transition state for conversion of Ga(CH3)3 and HI into Ga(CH3)2I and CH4 by homogeneous vapor-phase protonolysis, singlet path
functional: ωB97X-D3(BJ)
imaginary frequency ν‡ (absolute value): 704 1/cm
sum of Hirshfeld charges on the atoms of the first reactant: 0.01 e

the transition state of the gas-phase oxidative addition Ir(acac)(CO)2 + HCl → IrH(acac)Cl(CO)2, singlet path; acac: acetylacetonate
functional: ωB97X-D3(BJ)
imaginary frequency ν‡ (absolute value): 695 1/cm
sum of Hirshfeld charges on the atoms of the first reactant: 0.22 e

transition state (TS) of WF6(g) + cyclo[CH2SiH2CH2SiH2](g) → W(CH2SiH2CH2SiH2F)F5(g), singlet path; second reactant: a molecular model of a carbosilane ring of two Si; surface modeled: a low-k organosilicate
functional: ωB97X-D3(BJ)
imaginary frequency ν‡ (absolute value): 246 1/cm
sum of Hirshfeld charges on the atoms of the first reactant: -0.11 e

gas-phase silylation TS for Co(CH2CHCH2)(CO)3 + SiH2Cl2 → Co(SiHCl2)(CO)3 + CH3CHCH2, singlet path
functional: ωB97X-D3(BJ)
imaginary frequency ν‡ (absolute value): 742 1/cm
internuclear distance R(Co–H) of the additional bond between the two reactant fragments: 1.46 angstrom
Co-H MBO (additional reactant–reactant bond): 0.58
sum of Hirshfeld charges on the atoms of the first reactant: 0.08 e

transition state of the gas-phase ligand exchange Ir(acac)(CO)2 + AlI3 → IrI(CO)2 + Al(acac)I2, singlet path, step 1 of 2; acac: acetylacetonate
functional: ωB97X-D3(BJ)
imaginary frequency ν‡ (absolute value): 44 1/cm
sum of Hirshfeld charges on the atoms of the first reactant: 0.18 e

transition state of the gas-phase reaction Ru(tmm)(CO)2 + Si(OH)(NH2)3 → RuH(OSi(NH2)3)(tmm)(CO)2, triplet path; second reactant: a molecular model of a silanol on nitride; surface modeled: silicon nitride; tmm: trimethylenemethane
functional: ωB97X-D3(BJ)
imaginary frequency ν‡ (absolute value): 1069 1/cm
internuclear distance R(Ru–N) of the additional bond between the two reactant fragments: 2.19 angstrom
Ru-N MBO (additional reactant–reactant bond): 0.37
sum of Hirshfeld charges on the atoms of the first reactant: 0.04 e
net spin population on the first reactant fragment: 1.53

the transition state of the gas-phase protolysis Ga(CH3)3 + HCOOH → Ga(HCOO)(CH3)2 + CH4, singlet path
functional: ωB97X-D3(BJ)
imaginary frequency ν‡ (absolute value): 1158 1/cm
sum of Hirshfeld charges on the atoms of the first reactant: 0.03 e

transition state of the gas-phase reaction MoO2Br2 + SiF(OH)(OSiH3)2 → MoO2(OSiF(OSiH3)2)Br + HBr, singlet path; second reactant: a molecular model of a silanol beside a fluoride; surface modeled: silica
functional: ωB97X-D3(BJ)
imaginary frequency ν‡ (absolute value): 660 1/cm
sum of Hirshfeld charges on the atoms of the first reactant: 0.07 e

saddle point for the gas-phase PtCl2(CO)2 + Al(CH3)3 → Pt(CH3)Cl(CO)2 + Al(CH3)2Cl ligand-exchange reaction, singlet path
functional: ωB97X-D3(BJ)
imaginary frequency ν‡ (absolute value): 153 1/cm
sum of Hirshfeld charges on the atoms of the first reactant: 0.23 e

gas-phase silylation TS for Rh(CH2CHCH2)(CO)2 + SiH4 → Rh(SiH3)(CO)2 + CH3CHCH2, singlet path, step 2 of 2
functional: ωB97X-D3(BJ)
imaginary frequency ν‡ (absolute value): 846 1/cm
internuclear distance R(Rh–H) of the additional bond between the two reactant fragments: 1.62 angstrom
Rh-H MBO (additional reactant–reactant bond): 0.57
sum of Hirshfeld charges on the atoms of the first reactant: 0.16 e

transition state for gas-phase oxidative addition of NH3 to Pt(CH2CHCH2)2 to give PtH(CH2CHCH2)2(NH2), singlet path
functional: ωB97X-D3(BJ)
imaginary frequency ν‡ (absolute value): 697 1/cm
sum of Hirshfeld charges on the atoms of the first reactant: 0.11 e

transition state for gas-phase oxidative addition of H2 to Co(CO)3 to give CoH2(CO)3, doublet path, step 2 of 2
functional: ωB97X-D3(BJ)
imaginary frequency ν‡ (absolute value): 464 1/cm
sum of Hirshfeld charges on the atoms of the first reactant: 0.14 e
net spin population on the first reactant fragment: 0.98